{"compound": "Gd5Y3O12", "space_group": "I212121", "system": "155Gd Mössbauer spectrum", "method": "r²SCAN", "mean isomer shift δ with respect to a source in SmPd3 [mm/s]": 0.49}
{"compound": "monoclinic Na2Cd3Cl8", "space_group": "C2/m, no. 12", "method": "r2SCAN+rVV10", "hole band mass in a direction inclined at 2° to [100] [mₑ]": 2.0, "m*_h,b [mₑ]": 3.5, "hole effective mass at 2 degrees from the direction perpendicular to the ab plane [mₑ]": 11}
{"compound": "triclinic C28H28Cl6Fe2N4O2S2", "space_group": "P-1, no. 2", "method": "r2SCAN+rVV10 shifted to the HSE06 gap", "long-wavelength refractive index": 1.79, "high-frequency dielectric constant": 3.21, "refractive index at a wavelength of 589 nm": 1.83, "birefringence Δn at long wavelengths": 0.082, "double refraction for 589 nm light": 0.100, "reciprocal dispersive power": 27}
{"compound": "MnSe2", "space_group": "Cmce", "method": "r2SCAN+rVV10", "magnetic moment [Bohr magnetons per atom]": 1.0, "expt.": "MnSe2 (P-3m1): saturation moment per atom = 1.3 μB (monolayer, film, approximate, MBE-grown on GaSe-seeded GaAs)"}
{"compound": "C10H24Cl4CuN4S2", "space_group": "P-1", "method": "r2SCAN+rVV10", "E_f [eV per atom]": -0.3}
{"compound": "monoclinic ThB2O5", "space_group": "C2/c, no. 15", "method": "r²SCAN", "44 component of the elastic stiffness tensor in Voigt notation [GPa]": 13.7, "55 component of the elastic stiffness tensor in Voigt notation [GPa]": 93.7, "66 component of the elastic stiffness tensor in Voigt notation [GPa]": 17.6, "15 component of the elastic stiffness tensor in Voigt notation [GPa]": -31.0, "25 component of the elastic stiffness tensor in Voigt notation [GPa]": -8.7, "35 component of the elastic stiffness tensor in Voigt notation [GPa]": 19.3}
{"compound": "Rb2Li3GaO4", "space_group": "Ibam", "method": "r²SCAN", "E_f [eV per atom]": -1.9}
{"compound": "rhombohedral LaYSeS", "space_group": "R3m, no. 160", "method": "r²SCAN", "DOS at E_F [per eV per atom]": 0.40}
{"compound": "Y3Ag2Al", "space_group": "P4/mmm", "method": "r²SCAN", "E_f [eV per atom]": -0.4}
{"compound": "orthorhombic SrZnOTe", "space_group": "P212121, no. 19", "method": "r²SCAN", "tellurium 5p occupation number per atom": 5.2, "mean energy of the filled tellurium 5p states measured from the valence band edge [eV]": -1.43}
{"compound": "CaBe2Ge2-type LaNi2As2", "method": "r²SCAN", "ratio of absorption cross-section to particle volume for a small sphere suspended in water at wavelengths of 400 to 700 nm [μm²/μm³]": 17, "ratio of absorption cross-section to particle volume for a small sphere suspended in water at wavelengths of 700 to 1350 nm [μm²/μm³]": 7.7}
{"compound": "CaPd4Al8", "space_group": "I4/mmm", "method": "r²SCAN", "unscreened Drude plasma energy [eV]": 4.61, "minimum Drude plasma frequency over polarization directions [eV]": 4.08, "lowest bulk plasmon energy [eV]": 16.05, "−Re(ε)/Im(ε) at a wavelength of 633 nm": 0.20, "solar-weighted absorptance of an optically thick sample [%]": 39, "daylight transmittance of a 10 nm film [%]": 27}
{"compound": "orthorhombic Ba11P10", "space_group": "Immm, no. 71", "method": "r2SCAN+rVV10 shifted to the HSE06 gap", "refractive index at 589 nm for light polarized along a": 3.72, "refractive index along the b axis at 589 nm": 3.72, "index of refraction for c-polarized light (589 nm)": 3.81}
{"compound": "cubic Ba4MnPa3O12", "space_group": "Im-3m, no. 229", "method": "r²SCAN", "DOS at E_F [per eV per atom]": 0.65}
{"compound": "tetragonal Ba3Lu2O5S", "space_group": "P4/mmm, no. 123", "method": "r²SCAN", "E_f [eV per atom]": -3.2}
{"compound": "tetragonal Rb4ZrS4", "space_group": "P42/nmc, no. 137", "method": "r2SCAN+rVV10", "V_zz(Rb) [×10²¹ V/m²]": -2.62, "η_Q(Rb)": 0.71, "Rb quadrupolar coupling magnitude [MHz]": 8.47, "frequency of the uppermost Rb NQR line [MHz]": 4.58, "V_zz(Zr) [×10²¹ V/m²]": -0.011, "η_Q(Zr)": 0.00}
{"compound": "Ti2S3", "space_group": "P-31c", "method": "r²SCAN", "λ_dip (reflectance) [nm]": 650, "reflectivity at the bottom of the spectral dip [%]": 28}
{"compound": "tetragonal NiSi3P4", "space_group": "I-42m, no. 121", "method": "r²SCAN", "G-modulus [GPa]": 70.5, "modulus of elasticity in tension [GPa]": 176, "Poisson's ratio (μ)": 0.25, "mass density [g/cm3]": 3.20, "K [GPa]": 116, "universal anisotropic index": 0.36}
{"compound": "tetragonal Ca3PdAg2", "space_group": "P4/mmm, no. 123", "method": "r²SCAN", "11 component of the elastic stiffness tensor in Voigt notation [GPa]": 75.2, "12 component of the elastic stiffness tensor in Voigt notation [GPa]": 30.9, "13 component of the elastic stiffness tensor in Voigt notation [GPa]": 33.6, "33 component of the elastic stiffness tensor in Voigt notation [GPa]": 67.2, "44 component of the elastic stiffness tensor in Voigt notation [GPa]": 22.5, "66 component of the elastic stiffness tensor in Voigt notation [GPa]": 21.8}
{"compound": "monoclinic Bi3CrSe6", "space_group": "P21/m, no. 11", "method": "r2SCAN+rVV10", "magnetic moment [Bohr magnetons per atom]": 0.0}
{"compound": "monoclinic Pr2AuP2O", "space_group": "C2/m, no. 12", "method": "r²SCAN", "DOS at E_F [per eV per atom]": 0.067}
{"compound": "CoV5O12", "space_group": "P1", "method": "r2SCAN+U", "11 component of the elastic stiffness tensor in Voigt notation [GPa]": 119, "12 component of the elastic stiffness tensor in Voigt notation [GPa]": 48.1, "13 component of the elastic stiffness tensor in Voigt notation [GPa]": 48.1, "22 component of the elastic stiffness tensor in Voigt notation [GPa]": 121, "23 component of the elastic stiffness tensor in Voigt notation [GPa]": 34.0, "33 component of the elastic stiffness tensor in Voigt notation [GPa]": 124}
{"compound": "hexagonal Y3IrPt2Sn3", "space_group": "P-62m, no. 189", "method": "r²SCAN", "11 component of the elastic stiffness tensor in Voigt notation [GPa]": 199, "12 component of the elastic stiffness tensor in Voigt notation [GPa]": 74.0, "13 component of the elastic stiffness tensor in Voigt notation [GPa]": 102, "33 component of the elastic stiffness tensor in Voigt notation [GPa]": 152, "44 component of the elastic stiffness tensor in Voigt notation [GPa]": 63.6}
{"compound": "tetragonal Li4GeV2SiO10", "space_group": "P-4m2, no. 115", "method": "r2SCAN+U", "ΔE_hull [meV atom⁻¹]": 3, "mass density [g/cm3]": 3.50}
{"compound": "orthorhombic YSc4Sb5", "space_group": "Immm, no. 71", "method": "r2SCAN+rVV10", "mean atoms-in-molecules (AIM) charge on Y [e]": 1.70, "mean atoms-in-molecules (AIM) charge on Sc [e]": 1.59, "mean atoms-in-molecules (AIM) charge on Sb [e]": -1.61}
{"compound": "orthorhombic ZrVB2", "space_group": "Amm2, no. 38", "method": "r²SCAN", "mean atoms-in-molecules (AIM) charge on Zr [e]": 1.46, "mean atoms-in-molecules (AIM) charge on V [e]": 0.85, "mean atoms-in-molecules (AIM) charge on B [e]": -1.16}
{"compound": "tetragonal Fe3Rh4Ga", "space_group": "P4/mmm, no. 123", "method": "r²SCAN", "remark": "metallic, and in good metals electrons carry most of the heat", "bulk-to-shear modulus ratio": 2.50, "P-wave velocity V_P [km s⁻¹]": 5.73, "transverse wave speed c_T [km s⁻¹]": 2.93, "average speed of sound [km s⁻¹]": 3.28, "Debye temperature [K]": 411, "amorphous limit of the lattice thermal conductivity [W/(m K)]": 1.1}
{"compound": "monoclinic Ag2SnAsTe4", "space_group": "P2/m, no. 10", "method": "r2SCAN+rVV10", "reflectance at a wavelength of 450 nm [%]": 66, "reflectance at a wavelength of 550 nm [%]": 66, "reflectance at a wavelength of 633 nm [%]": 67, "reflectance at a wavelength of 650 nm [%]": 66}
{"compound": "monoclinic BaP2S6", "space_group": "C2/c, no. 15", "method": "r2SCAN+rVV10", "NN P–S separation [angstrom]": 1.95, "NN Ba–S separation [angstrom]": 3.21}
{"compound": "NaLiHg2Cl6", "space_group": "R-3", "method": "r2SCAN+rVV10", "mean atomic volume [Å^3/atom]": 23}
{"compound": "monoclinic Tl2SeS4", "space_group": "C2/m, no. 12", "method": "HSE", "computed E_g (direct) [eV]": 1.44, "computed E_g^SOC [eV]": 0.84, "computed smallest direct gap including spin–orbit coupling (SOC) [eV]": 1.37}
{"compound": "Cu4MnSe4", "space_group": "I-42m", "method": "r²SCAN", "G-modulus [GPa]": 25.8, "modulus of elasticity in tension [GPa]": 68.8, "Poisson's ratio (μ)": 0.33, "mass density [g/cm3]": 5.95, "K [GPa]": 67.7, "universal anisotropic index": 0.26}